Simulation summary

PET-OMat-S (machine-learned potential) gives MgPtPd$_2$ (P4/mmm) a lowest zone-center optical phonon frequency (negative if imaginary) of 117.5 1/cm.